PBEsol predicts that the band of the Al-C stretch of CH3 bonded to Al (one mode per cell) at the reacting site after the step SiMe3* → SiMe2* + Me* (earlier: SiMe3(NMe2) dissociates at its bond to NMe2) on bare (111)-oriented Al (in-plane cell area of 1.1 nm²) (remark: such values missed their lab check in r2SCAN+rVV10; the product may have lower forms) has a harmonic frequency of 584 1/cm.

r²SCAN+rVV10 gives the band of the symmetric Si-C stretch of CH3 bonded to Si (mixed with the symmetric Si-O stretch of O bonded to two Si; one mode per cell) at the reacting site before the step O-SiMe3* + GaMe3 → O-GaMe2* + SiMe4 (earlier: SiMe3(NMe2) binds at O-H and loses NMe2 as HNMe2) on hydroxylated (101) face of α-cristobalite SiO2 with 4.9 OH nm⁻² present as single silanols (in-plane cell area of 1.6 nm²) (remark: such values missed their lab check in r2SCAN+rVV10; less sure, as it couples to atoms that were held) a harmonic frequency of 600 1/cm and a harmonic wavenumber ν̃ of the deuterated analogue (D instead of H) of 545 1/cm.

PBEsol gives the band of the symmetric Si-Cl stretch of Cl bonded to Si (mixed with the Si-Si stretch of Si bonded to three Cl and Si; motion of the slab's own bonds; one mode per cell) at the reacting site after the step Si-H* + SiCl4 → Si-SiCl3* + HCl on Si(100)-(2×1), with one H on each dimer atom (1.2 nm² cell) (remark: the product may have lower forms; less sure, as it couples to atoms that were held) a harmonic frequency of 380 1/cm.

PBEsol predicts that the band of the bend of CH bonded to two C and Pt (mixed with the C-C stretch of CH bonded to two C and Pt; the 3rd highest in wavenumber of 7 such; 2 modes per cell) at the reacting site after the step Pt(MeCp)Me3 → Pt(MeCp)Me2* + Me* on Ru(0001), with a quarter layer of O in hcp hollows (2×2) (1.0 nm² cell) (remark: such values missed their lab check in r2SCAN+rVV10; the product may have lower forms) has an ω_harm (intensity-weighted mean) of 1030 1/cm.

RPBE at r²SCAN's lattice predicts that a Zr–Si defect pair (Zr_La–Si_La) in hexagonal La2O3 (space group P-3m1, no. 164) (charge +2, C1 but nearly Cs symmetry, local vibrational mode: the 2nd highest of 4 found about its light atoms) (remark: its lab check passed, but had no case like this) has a harmonic vibrational frequency of 805 1/cm.

PBEsol gives the band of the symmetric C-H stretch of CH2 bonded to C and Ru (2 modes per cell) at the reacting site after the step Ru(dmbd)(CO)3 → Ru(dmbd)(CO)2* + CO (dmbd = 2,3-dimethylbutadiene) on hydroxylated α-Al2O3(0001) (15.3 bridging OH/nm²) (in-plane cell area of 1.4 nm²) (remark: such values missed their lab check in r2SCAN+rVV10; the product may have lower forms) an ω_harm (intensity-weighted mean) of 2999 1/cm.

PBEsol gives the band of the bend of CH bonded to two C and Ir (mixed with the C-C stretch of CH bonded to two C and Ir; the 4th highest in wavenumber of 5 such; 4 modes per cell) at the reacting site after the step RuCp2 → Ru(C5H5)* + C5H5* on bare Ir(111) (1.0 nm² cell) (remark: such values missed their lab check in r2SCAN+rVV10; the product may have lower forms) an ω_harm (intensity-weighted mean) of 911 1/cm.

rev-vdW-DF2 predicts that the band of the rock of CH3 bonded to N (the 2nd highest in wavenumber of 3 such; 3 modes per cell) at the reacting site after the step O-H* + Hf(NMe2)4 → O-Hf(NMe2)3* + HNMe2 on AlN(10-10) with all Al on-top sites singly occupied by OH and all N on-top sites by H (in-plane cell area of 0.9 nm²) (remark: the product may have lower forms) has an ω_harm (intensity-weighted mean) of 1112 1/cm.

r²SCAN gives an O–Si defect pair (O_i–Si_Hf) in ordered Hf0.5Zr0.5O2 (space group Pc, no. 7) (polar orthorhombic phase, Hf and Zr in alternate (001) planes, charge -2, at a 3-fold site of O, C1 symmetry, local vibrational mode: the 2nd highest of 3 found about its light atoms, mainly a stretch of O-Si) (remark: its lab check passed, but had no case like this; may lie within the host's longitudinal optical band) a harmonic vibrational frequency of 829 1/cm, a harmonic wavenumber after ¹⁶O → ¹⁸O isotopic substitution of the defect's oxygen of 826 1/cm, a harmonic wavenumber for ²⁸Si → ³⁰Si isotopic substitution at the Si atom of the defect of 822 1/cm and a harmonic wavenumber after ¹⁶O → ¹⁸O isotopic substitution of one oxygen atom 1.67 Å from the defect's silicon of 816 1/cm.

rev-vdW-DF2 gives the band of the bend of OH bonded to two Hf (the higher in wavenumber of 2 such; one mode per cell) at the reacting site before the step OH* + MeSO3H → O3SMe* + H2O on hydroxylated (-111) face of monoclinic-phase HfO2 with singly coordinated OH at 2.3 nm⁻² and bridging OH at 2.3 nm⁻² (in-plane cell area of 1.3 nm²) (remark: such values missed their lab check in r2SCAN+rVV10) a harmonic frequency of 1080 1/cm.

r²SCAN predicts that N on Ge's site next to N on Ge's site in diamond-cubic Ge (space group Fd-3m) (at the measured lattice, charge 0, D3d symmetry, local vibrational mode: the 2nd highest of 3, shared by the defect's N and N, 2-fold degenerate) (remark: a nearby empty level may soften the modes too much; the cell may be too small) has a harmonic vibrational frequency of 562 1/cm, a harmonic frequency calculated in the 64-atom host supercell with one k-point of 583 1/cm and a harmonic frequency with ¹⁵N substituted for ¹⁴N at both N atoms of the defect of 544 1/cm.

PBEsol at r²SCAN's lattice predicts that Ca on Zr's site next to N on O's site in monoclinic ZrO2 (space group P21/c) (charge +3, at a 3-fold site of O, C1 symmetry, local vibrational mode: the 3rd highest of 3) (remark: its lab check passed, but had no case like this; the structure may be metastable in r2SCAN) has a harmonic vibrational frequency of 866 1/cm.

r²SCAN predicts that a N–Ga defect pair (N_As–Ga_As) in GaAs (charge 0, Cs symmetry, local vibrational mode: the 3rd highest of 3) (remark: the ground state's spin is unsure; a nearby empty level may soften the modes too much; another spin is lower in r2SCAN) has a harmonic vibrational frequency of 450 1/cm, a harmonic frequency calculated in the 64-atom host supercell with one k-point of 458 1/cm and a harmonic vibrational frequency with the defect's ¹⁴N replaced by ¹⁵N of 436 1/cm.

r²SCAN predicts that a H–Al defect pair (H_i–Al_Ge) in quartz-type GeO2 (charge 0, C1 symmetry, local vibrational mode: the 4th highest of 6, in a phonon gap) (remark: its lab check passed, but had no case like this) has a harmonic vibrational frequency of 656 1/cm and a harmonic wavenumber after ¹⁶O → ¹⁸O isotopic substitution of one oxygen atom 0.98 Å from the defect's hydrogen of 633 1/cm.

r²SCAN predicts that a P–P defect pair (P_Si–P_C) in 4H-SiC (4H polytype, charge 0, Cs symmetry, local vibrational mode: the 2nd highest of 3, mostly of atoms other than the defect's P, in a phonon gap) (remark: its lab check passed, but had no case like this) has a harmonic vibrational frequency of 717 1/cm and a harmonic wavenumber for ¹²C → ¹³C isotopic substitution at a site 1.82 Å from the P atom of the defect of 710 1/cm.

rev-vdW-DF2 gives the band of the bend of OH bonded to two Zn (mixed with the bend of OH bonded to Ga; the higher in wavenumber of 2 such; one mode per cell) at the reacting site before the step O-H* + O-SiH2(NEt2)* → (O)2SiH2* + HNEt2 (earlier: SiH2(NEt2)2 binds at O-H and loses NEt2 as HNEt2) on amorphous InGaZnO4 surface carrying 6.9 × 10¹⁴ OH/cm² (in-plane cell area of 1.2 nm²) (remark: such values missed their lab check in r2SCAN+rVV10; one small patch, and a learned potential made the glass) a harmonic frequency of 911 1/cm.

rev-vdW-DF2 gives the band of the bend of PH bonded to Ga, In and P (the lower in wavenumber of 2 such; one mode per cell) at the reacting site before the step Zn(CH3)2(g) + H* → ZnCH3* + CH4(g) (at a surface P atom; with one H on each dimer) on H-capped In0.5Ga0.5P(001)-(2×2) (in-plane cell area of 1.3 nm²) a harmonic frequency of 569 1/cm.

RPBE gives C on S's site in 2H-MoS2 (space group P63/mmc) (2H polytype, at the measured lattice, charge -1, C3v symmetry, local vibrational mode: the 2nd highest of 2, mainly a stretch of Mo-C, degenerate) a harmonic vibrational frequency of 577 1/cm.

r²SCAN gives B on Mg's site next to F on O's site in MgO (space group Fm-3m) (charge 0, Cs symmetry, local vibrational mode: the 2nd highest of 2, an asymmetric O-B-O stretch) (remark: its lab check passed, but had no case like this) a harmonic vibrational frequency of 831 1/cm and a harmonic local-mode frequency with boron-10 substituted for the defect's boron-11 atom of 852 1/cm.

rev-vdW-DF2 gives the band of the bend of NH bonded to three Mo (2 modes per cell) at the reacting site after the step NH2* → NH* + H* (earlier: NH2 is adsorbed alone) on bare Mo(110) (1.1 nm² cell) (remark: such values missed their lab check in r2SCAN+rVV10; the product may have lower forms) an ω_harm (intensity-weighted mean) of 654 1/cm.

PBEsol at r²SCAN's lattice predicts that a P–Ag defect pair (P_Te–Ag_Cd) in CdTe (charge -1, C3v symmetry, local vibrational mode: the highest of 2, 2-fold degenerate) has a harmonic frequency calculated in the 64-atom host supercell with one k-point of 287 1/cm.

r²SCAN+rVV10 predicts that the band of the bend of CH bonded to two C and Ru (the 6th highest in wavenumber of 7 such; 2 modes per cell) at the reacting site after the step Ru(chd)(CO)3 → Ru(chd)(CO)2* + CO (chd = 1,3-cyclohexadiene) on β-Si3N4(0001) with surface densities of 6.0 nm⁻² for NH2 and 6.0 nm⁻² for NH (in-plane cell area of 1.5 nm²) (remark: such values missed their lab check in r2SCAN+rVV10; the product may have lower forms) has an ω_harm (intensity-weighted mean) of 928 1/cm and a harmonic wavenumber ν̃ of the deuterated analogue (D instead of H) of 714 1/cm.

RPBE at r²SCAN's lattice gives a H–Mg defect pair (H_i–Mg_Al) in rhombohedral LaAlO3 (charge 0, C1 symmetry, local vibrational mode: the 2nd highest of 4, a bend or wag of H across its bond to O) (remark: may depend on the cell's size and k-points) a harmonic vibrational frequency of 1254 1/cm.

RPBE at r²SCAN's lattice gives a vacancy–N defect pair (V_O–N_O) in cubic Sc2O3 (space group Ia-3, no. 206) (charge -1, C1 symmetry, local vibrational mode: the only one) (remark: its lab check passed, but had no case like this; may lie within the host's longitudinal optical band) a harmonic vibrational frequency of 712 1/cm.